DFT results

When Fe_{Ga} in Ga₂GeO₅ (Cmcm) (defect formation energy minimized over growth conditions) is calculated with r2SCAN with HSE06 band edges (remark: further charges may be stable), the formation energy at the VBM for charge state +3 is -2.31 eV and the formation energy at the VBM for charge state 0 is 0.15 eV.
When La_{Ba} in Ti₄Ba₂O₉F₂ (C2/m) (defect formation energy minimized over growth conditions) is calculated with r2SCAN with HSE06 band edges (remark: further charges may be stable), the formation energy at the VBM for charge state +1 is -3.38 eV.